DFT results

We ran rev-vdW-DF2 on I_Te (site 3 of 7) in trigonal ordered MoSe0.25Te1.75 (P3m1) (on 1 of 21 sublattice sites) and found that its substitution energy is 0.63 eV. We ran PBE+D3(BJ) on Br substituting for Te in In3GaTeSe3 (P3m1) (1 in 4) and found that its substitution energy is -0.32 eV.